Simulation summary

- adsorbed iron cluster of 3 atoms on the clean Ti-terminated TiN(111) surface, most stable isomer lying flat on the surface: PBEsol (remark: the slab's magnetism may be an artefact) shortest Fe-Fe distance in the cluster 2.29 Å, distance to the nearest surface Ti atom 2.49 Å, net Bader charge of the cluster -1.58 e, μ_spin(cluster), Hirshfeld 7.2 μ_B, metal–support adhesion energy of the whole cluster, with the free cluster held in its adsorbed shape (positive if bound) 9.21 eV
- a 6-atom Fe cluster on monolayer MoS2, lowest heaped or upright form: r2SCAN+rVV10 shortest Fe-Fe distance in the cluster 2.28 Å, distance to the nearest surface S atom 2.16 Å, net Bader charge of the cluster 1.49 e, μ_spin(cluster), Hirshfeld 16.3 μ_B, metal–support adhesion energy of the whole cluster, with the free cluster held in its adsorbed shape (positive if bound) 3.54 eV